Simulation summary

Task: estimate the r2SCAN meta-GGA result for the Cu-In-Sn compound Cu2InSn2 (#15).
Answer: ε1 at 633 nm -32 and dielectric loss factor ε″ at 633 nm wavelength 29

Q: What does r2SCAN meta-GGA give for 155Gd Mössbauer spectroscopy of gadolinium rhodium boride (GdRh3B2) (#191)?
A: The Gd isomer shift relative to the SmPd3 source is 0.33 mm/s, the Gd Mössbauer quadrupole coupling constant e²qQ is 10.58 mm/s, the electric field gradient (EFG) Vzz at gadolinium nuclei is 24.0 ×10²¹ V/m² and the quadrupole asymmetry parameter for gadolinium is 0.00.

Q: What does HSE06 hybrid DFT give for Fr2KPdF6 (I4/mmm)?
A: The calculated bandgap is 2.92 eV.

Q: What does r²SCAN+rVV10 give for C4H7CdN3O6S (#2)?
A: The shear elastic modulus is 9.8 GPa, the Young modulus is 26.2 GPa, the Poisson's ratio ν is 0.33, the mass per unit volume is 2.47 g/cm3, the bulk modulus (K) is 24.7 GPa and the A^U is 2.9.

Q: What does r2SCAN meta-GGA give for Hf2Pd3Zn (P4mm)?
A: The 5d orbital population per Hf atom (occupied states) is 3.0, the centroid of the occupied Hf 5d PDOS (EF = 0) is -2.79 eV, the 4d orbital population per Pd atom (occupied states) is 9.2, the centroid of the occupied Pd 4d PDOS (EF = 0) is -3.65 eV, the 3d orbital population per Zn atom (occupied states) is 9.9 and the centroid of the occupied Zn 3d PDOS (EF = 0) is -7.65 eV.

Q: What does r2SCAN meta-GGA give for hafnium gold antimonide (Hf4AuSb) (#12)?
A: The Bader volume averaged over Hf sites is 18.3 Å^3, the Bader volume averaged over Au sites is 25.7 Å^3 and the Bader volume averaged over Sb sites is 26.9 Å^3.

Q: What does r²SCAN+rVV10 shifted to the HSE06 gap give for ordered CsBa0.5Sr0.5Br3 (#14)?
A: The refractive index n (λ → ∞) is 1.69, the optical dielectric constant is 2.84, the n(589 nm) is 1.71, the long-wavelength birefringence is 0.007, the Δn at 589 nm is 0.008 and the Abbe coefficient is 36.

Q: What does r2SCAN meta-GGA give for Pb2CrO5 (C2/m)?
A: The C46 is 1.9 GPa.